Simulation summary

[r2SCAN] O vacancy near the interface of SiO2 on 4H-SiC, polar (0001)/(000-1) faces, 0.9 Å into a-SiO2 from interface 1 (a-SiO2 on Si-face (0001) 4H-SiC), 2 Si neighbors (remark: one site in one model; a metastable level in HSE06; the same calculation in HSE06 missed its lab check): E(+2/+1) − EV in terms of the 4H-SiC valence band edge = 0.31 eV